First-principles data

Calculations on Os on In's site in bixbyite In2O3 (space group Ia-3) (charge +1, spin 1, on the In site with 6 O at a mean 2.18 Å, about Ci symmetry, nucleus: In with 6 O at 2.12 to 2.29 Å, 3.35 Å from the atom with the most spin, mean of 2 alike) with DD-PBE0 on HSE06 geometries yield a net spin on the atom (in its Voronoi cell) of 0.012 electrons. Calculations on an O atom (bonded to 3 In and 1 Zn; to 3 In without the defect; 2.70 Å from the defect) at interstitial H (charge -1; as H on metal; nearest metals In at 2.0 Å, In at 2.1 Å, In at 2.8 Å, In at 3.0 Å and Zn at 3.0 Å) in amorphous indium zinc oxide with an atomic In:Zn ratio of 2:1 with LAK on r2SCAN geometries (remark: such values missed their lab check; a learned potential made the glass; usually not the lowest form at this charge; includes a lasting rearrangement of the glass) yield a quadrupole coupling C_Q of ¹⁷O of 1.93 MHz. With r2SCAN + T-matrix and Boltzmann transport, we obtain for substitutional Cu on the B site in cubic boron nitride (1 × 10²⁰ cm⁻³ defects in the -1 charge state, 1 unpaired electron each, excluding scattering by free carriers) (remark: this method missed its lab check on dopants that give free carriers; the defect's scattering is probably a little low; leaves out scattering by the defect's spin or reorientation; rough, as its electronic state depends on the k-points; the force constants are rough) a mean phonon-defect scattering rate (3 THz) of 1.3 ns⁻¹, a mean phonon-defect scattering rate (4 THz) of 12 ns⁻¹, a mean phonon-defect scattering rate (6 THz) of 97 ns⁻¹, a mean phonon-defect scattering rate (8 THz) of 280 ns⁻¹, a mean phonon-defect scattering rate (12 THz) of 160 ns⁻¹ and a mean phonon-defect scattering rate (16 THz) of 150 ns⁻¹. With HSE06, we obtain for Er on Ga's site in Ga7AlAs8 (space group F-43m) (an ordered alloy, on the 24g site with 4 As neighbours at a mean 2.46 Å) a distance from the Er atom to its nearest neighbour, As (charge 0) of 2.70 Å and a displacement of the Er atom from the lattice site (charge 0) of 0.11 Å. Calculations on an NbOI2-type monolayer of TiOF2 (in a form with no polar shift, on the polar form's lattice) with HSE06 on r2SCAN+rVV10 geometries (remark: not checked against measurements; the polar form is unstable) yield an energy relative to the polar form of 333.39 meV per 8-atom cell. Calculations on I atom transfer from adsorbed AlFI to the Al-terminated Ni₂Al₃(10-11) surface, leaving AlF* with rev-vdW-DF2 (remark: this method puts whole depositions too far uphill) yield a reaction energy (each species adsorbed separately) of -0.54 eV. Calculations on an O atom (bonded to 1 In, 1 Ga and 1 Zn; 2.84 Å from the defect) at an O vacancy holding one H (charge -1; as H on metal; the missing O was bonded to 2 In, 1 Ga and 1 Zn; nearest metals Ga at 2.1 Å, In at 2.2 Å, Zn at 2.2 Å, In at 2.4 Å and Zn at 3.2 Å) in amorphous multicomponent oxide with In, Ga and Zn cations in a mole ratio of 1:3:2 with LAK on r2SCAN geometries (remark: such values missed their lab check; a learned potential made the glass; it may ionize in a larger cell; metals trap two of the electrons, and in HSE06 such forms are almost never as stable as charge +1) yield a quadrupole coupling C_Q of ¹⁷O of 3.14 MHz. Calculations on a neutral Mg atom on Al's site in clean (11-20) surface of AlN (lateral cell size 1.07 nm²) with r2SCAN+rVV10 (remark: a state is metallic, and so sensitive to the k-mesh; charges from the smooth valence density) yield a Bader charge of the Mg atom (in the third atomic layer) of 1.61 e. Calculations on an O atom (bonded to 1 In and 3 Zn; 3.94 Å from the defect) at an O vacancy holding one H (charge +1; as H on metal; the missing O was bonded to 1 In and 3 Zn; nearest metals Zn at 2.1 Å, Zn at 2.2 Å, Zn at 2.4 Å, In at 2.4 Å and Zn at 3.1 Å) in amorphous indium zinc oxide with an atomic In:Zn ratio of 1:5 with r2SCAN (remark: not checked against measurements; a learned potential made the glass; without the cell's charged background, about 0.2 eV higher per unit of positive charge; with the core hole its sign may differ) yield an initial-state O 1s binding-energy shift (relative to its element's mean in the defect-free film) of -0.39 eV and an initial-state O 1s binding-energy shift (relative to the same atom without the defect) of 0.25 eV. Calculations on the second intermediate in the aqueous cleavage of the Si-Ge bond of Si(OH)3-Ge(GeH3)3 (a cluster model of SiGe) by OH⁻ (3 further explicit waters, etchant at 1 mol/L, associative path; at this point: with the bond broken and a new group on the center) with ωB97M-V/SMD//B3LYP-D4 yield an intrinsic atomic orbital charge on the central Si of 1.94 e and an intrinsic atomic orbital charge on the leaving Ge of -0.45 e. Calculations on the etch step (*Cl)2(*O)2(*OH)Zn → the surface without it + ZnCl2(g) (ZnCl2 leaving; once the site has reacted with 2 HCl) on bare (10-10) surface of wurtzite ZnO (1.34 nm² slab model) with HSE06-D3(BJ)//r2SCAN+rVV10 (remark: not checked against measurements) yield a reaction energy (to the separated products) of 3.37 eV. Calculations on Mg diffusion along the Cu(111)/Ti(0001) coincidence interface (4:3 coincidence cell, rotation angle 30°, Ti strained by -0.6% and -0.6%) with RPBE (remark: the same calculation in r2SCAN missed its lab check; an idealized interface) yield a segregation energy from its most stable site in bulk Cu (negative if bound) of -0.06 eV. With one-shot HSE06 on r2SCAN+rVV10 orbitals and geometries, we obtain for a freestanding Hf₀.₅Zr₀.₅O₂ membrane with (001) faces and 4 cation layers, derived from the polar oIII polymorph (Pca2_1) (spontaneous polarization along c, Hf and Zr on alternating atomic planes, 1 × 2 lateral cell, positive face gains and negative face loses 1 O²⁻ per 53 Å²) (remark: not checked against measurements; it may have no barrier to the lower form; only metastable; the k-mesh can miss a band edge) an ionisation energy (polarization's positive face) of 7.81 eV, an electron affinity (polarization's positive face) of 3.12 eV and an electron affinity (polarization's negative face) of 3.39 eV. Calculations on C on O's site next to Ti on Hf's site in monoclinic HfO2 (space group P21/c) (charge +1, spin 1/2, on the O site with 3 Hf at a mean 2.08 Å, about C1 symmetry, nucleus: O with 2 Hf at 2.01 to 2.02 Å and 1 Ti at 2.23 Å, 2.59 Å from the atom with the most spin) with r2SCAN on HSE06 geometries (remark: this charge is never the stable one; in a test radical the isotropic part was over 25% off the all-electron value) yield an isotropic ¹⁷O hyperfine coupling a of -13.3 MHz and an axial ¹⁷O hyperfine coupling b (A∥ = a + 2b) of -6.04 MHz. Calculations on Cl on C's site next to P on C's site in 4H-SiC (space group P63mc) (4H polytype, charge 0, on the C site with 4 Si at 1.88 to 1.90 Å and the C site with 4 Si at 1.89 Å, atom: Cl with 4 Si at 2.18 to 2.70 Å, part of the defect) with r2SCAN yield a Bader charge of Cl (ground state) of -0.88 e. Calculations on Te substituting for Se at the I2 intrinsic stacking fault on (0001) in CdSe (space group P6₃mc) (net charge 0 e) with r2SCAN (VASP) yield a relaxation volume (far from the fault) of 11.3 Å³. Calculations on a C atom (in C9H17N2O3Zr; bonded to 3 H and N; one of 3 alike) of the adsorbed product of the step O-Zr(C5H5)(NMe2)2* + O3 → O-Zr(C5H5)(NMe2)(NMeCH2-OOOH)* (earlier: ZrCp(NMe2)3 binds at O-H and loses NMe2 as HNMe2) on (101) face of alpha-cristobalite SiO₂ carrying 4.9 hydroxyls per square nanometre as single silanols (coverage = 0.61/nm2) with HSE06 ΔSCF on r2SCAN+rVV10 geometries (remark: not checked against measurements; the product may have lower forms) yield a core-level C 1s binding-energy shift (relative to C bonded to 3 H and N in gaseous ZrCp(NMe2)3) of 0.48 eV. With LAK ΔSCF on r2SCAN geometries, we obtain for an In atom (neighbours O at 2.04, 2.08, 2.18, 2.24, 2.27 and 2.53 Å; nearest metal In at 3.12 Å) in amorphous multicomponent oxide with In, Ga and Zn cations in a mole ratio of 10:1:1 (non-defective cell, melt-quench realization 5) (remark: not checked against measurements; a learned potential made the glass) a core-level In 3d binding-energy shift (relative to its element's mean in the defect-free film) of -0.27 eV. Calculations on an N dangling bond (backed by two Si and one Ga) with added H near the interface of Si3N4 on the polar faces of Al0.25Ga0.75N (1.1 Å into the amorphous Si3N4 from interface 1, the metal face, (0001), of Al0.25Ga0.75N against Si3N4) with r2SCAN (remark: one site in one model; a lower structure may be missing; the defect moves or rebonds away from this site; not checked against measurements) yield a binding energy (positive if bound) relative to interstitial H 5.7 Å into the amorphous Si3N4 (Fermi level at the CBM of Al0.25Ga0.75N) of -0.52 eV. With r2SCAN on HSE06 geometries, we obtain for a N_O-V_Al pair in theta-Al₂O₃ (charge -3, spin 1/2, on the Al site with 4 O at a mean 1.77 Å and the O site with 3 Al at a mean 1.83 Å, about Cs symmetry, nucleus: Al with 6 O at 1.80 to 2.08 Å, part of the defect, 6.52 Å from the atom with the most spin) a quadrupole coupling eQVzz/h of ²⁷Al of -11.8 MHz and a net spin on the atom (in its Voronoi cell) of 0.000 electrons. Calculations on a Ga atom (neighbours O at 1.78, 1.80 and 1.80 Å; nearest metal Zn at 2.99 Å; 2.55 Å from the defect) at an O vacancy (charge +2; the missing O was bonded to 3 Ga and 1 Zn; nearest metals Ga at 2.4 Å, Ga at 2.4 Å, Ga at 2.5 Å, Zn at 2.7 Å and Zn at 3.0 Å) in amorphous gallium zinc oxide with an atomic Ga:Zn ratio of 2:1 with HSE06 on r2SCAN geometries (remark: such values missed their lab check; a learned potential made the glass; includes a lasting rearrangement of the glass) yield a quadrupole coupling C_Q of ⁷¹Ga of 59.5 MHz and a field-gradient asymmetry η of 0.40. With r2SCAN+rVV10//rev-vdW-DF2, we obtain for *SiCl2SiCl3 decomposition to *SiCl3 + *SiCl2 over the Ni/Si-terminated (010) facet of NiSi (lattice constants b < a < c) (remark: not checked against measurements) a reaction energy (each species adsorbed separately) of -1.06 eV. Calculations on diffusion of subsurface N toward the Si/Ti-terminated TiSi(210) surface (axes b < c < a, the most weakly bound atom of an adsorbed layer of 5.1 N atoms/nm² (5 per cell), with the others left on the surface, from its most stable site 2.15 to 4.3 Å deep to that up to 2.15 Å deep) with RPBE on rescaled rev-vdW-DF2 geometries (remark: not checked against measurements) yield an overall barrier (without zero-point energy) of 0.97 eV. With r2SCAN+rVV10//rev-vdW-DF2, we obtain for the elementary step CH₃OH* ⟶ CH₃O* + H* on a Ru(10-15) surface precovered with trimethylenemethane, C(CH2)3, at 2.2 nm⁻² (1.35 nm² cell, tmm: trimethylenemethane) (remark: the same calculation in rev-vdW-DF2 missed its lab check on clean surfaces' barriers; the layer has a lower arrangement that the search missed; counts from the reactant's rearranged layer; the top may be too high, as its layer is in a higher form than the reactant's; the search may have missed a lower arrangement of the layer; any barrier to entering the layer is left out) an energy of the transition state relative to the gas-phase reactant of -0.38 eV. With LAK ΔSCF on r2SCAN geometries, we obtain for the nearest metal to an H on metal at an O vacancy holding one H (charge -1; with two electrons trapped on metals) in amorphous In-Zn oxide (In:Zn = 1:1) (remark: not checked against measurements; a learned potential made the glass; without the cell's charged background, about 0.2 eV higher per unit of positive charge; most sites may ionize in a larger cell; some sites aren't minima in HSE06; most sites are probably less stable than at charge +1) a core-level In 3d binding-energy shift (relative to its element's mean in the defect-free film, mean over 5 sites where that is In) of 0.01 eV, a core-level In 3d binding-energy shift (relative to its element's mean in the defect-free film, lowest of 5 sites where that is In) of -0.29 eV, a core-level In 3d binding-energy shift (relative to its element's mean in the defect-free film, highest of 5 sites where that is In) of 0.51 eV, a core-level Zn 2p binding-energy shift (relative to its element's mean in the defect-free film, mean over 12 sites where that is Zn) of 0.14 eV, a core-level Zn 2p binding-energy shift (relative to its element's mean in the defect-free film, lowest of 12 sites where that is Zn) of -0.44 eV and a core-level Zn 2p binding-energy shift (relative to its element's mean in the defect-free film, highest of 12 sites where that is Zn) of 0.61 eV. Calculations on the reaction O-H* + O-GaMe2* → (O)2GaMe* + CH4 (later ligand exchange; following O-H* + GaMe3 → O-GaMe2* + CH4; the grafted Ga is bonded to one O and one OH of the surface) on Si(100)-(2×1), with one OH and one H on each dimer, and every OH on the same side of the row (1.18 nm² cell) with HSE06-D3(BJ)//r2SCAN+rVV10 with a CCSD(T) cluster correction (remark: not checked against measurements) yield a reaction energy (to the separated products) of -0.15 eV, a reaction energy (to the adsorbed products, before desorption) of -0.33 eV and a desorption energy of the gaseous product of 0.19 eV. With PBEsol on HSE06 geometries, we obtain for a Li_Zn-Fᵢ pair in ZnGaInO₄ (space group P2/m) (Ga and Zn ordered in rows, charge -1, spin 1/2, about C1 symmetry, nucleus: Zn with 5 O at 1.97 to 2.12 Å, 2.12 Å from the atom with the most spin) (remark: the isotropic part lacks core polarization) an isotropic ⁶⁷Zn hyperfine coupling a of -15.4 MHz and an axial ⁶⁷Zn hyperfine coupling b (A∥ = a + 2b) of 2.10 MHz. Calculations on an ordered alloy with Mg substituting for 1 of 8 In atoms in InP (space group F-43m) (In₇MgP₈ (F-43m), uncharged cell, pure shear stress on (111) along [11-2], other stresses zero) with PBEsol yield a true shear stress (at 21% shear strain) of 2.77 GPa, a true shear stress (at 24.5% shear strain) of 3.00 GPa, a true shear stress (at 28% shear strain) of 3.17 GPa, a true shear stress (at 31.5% shear strain) of 3.22 GPa, a true shear stress (at 33.2% shear strain) of 3.17 GPa and a true shear stress (at 35% shear strain) of 2.94 GPa. With ωB97M-V/SMD//B3LYP-D4, we obtain for aqueous F⁻-assisted H₂O₂ oxidation of the Si-Si bond of SiH(OH)₂-SiH₃, a cluster model for silicon (microsolvated by 3 additional waters, 1 M etchant with its components preassociated, oxidation via a stepwise route) (remark: this method missed its lab check) an electronic energy of the reactant complex relative to the separated reactants of -56.7 kJ/mol, an electronic energy of the first transition state relative to the separated reactants (Si-O forms and H transfer) of 0.4 kJ/mol, an electronic energy of the intermediate relative to the separated reactants (adduct) of -3.2 kJ/mol, an electronic energy of the second transition state relative to the separated reactants (Si-O forms, Si-Si breaks, O-O breaks and 2 H transfers) of 9.6 kJ/mol and an electronic energy of the product complex relative to the separated reactants of -607.5 kJ/mol. Calculations on a Ga atom (bonded to 4 O; 3.52 Å from the defect) at an O vacancy (charge 0; the missing O was bonded to 1 In and 2 Ga; nearest metals Ga at 1.2 Å, In at 2.2 Å, Ga at 2.6 Å, Ga at 2.8 Å and Ga at 3.5 Å) in amorphous indium gallium oxide with an atomic In:Ga ratio of 1:2 with LAK on r2SCAN geometries (remark: such values missed their lab check; a learned potential made the glass) yield a quadrupole coupling C_Q of ⁷¹Ga of 27.7 MHz. With r2SCAN+rVV10, we obtain for one Ne atom in amorphous Sc2O3 (at one cell's bottleneck, centred 2.14 Å from the nearest atom of the undisturbed glass, closest contact Ne to Sc 2.31 Å) (remark: not checked against measurements; a learned potential made the glass; bonds of the glass change; the gas only turns or shifts at the saddle) a barrier to permeation (highest point of the easiest path through the glass, relative to the free gas) of 2.58 eV, a barrier to diffusion (highest point of the easiest path through the glass, relative to the lowest site) of 1.53 eV and a zero-point correction to the barrier to permeation of 0.04 eV. With TASK, we obtain for substitutional Zn on an Hf site near the amorphous HfO₂/amorphous InGaZnO₄ interface (distance to interface 2 = 2.6 Å, in a-HfO₂, O coordination number 6) (remark: one site in one model; includes a wider rearrangement of the stack; the same calculation in HSE06 missed its lab check) an effective correlation energy U (charge -1) of -0.04 eV.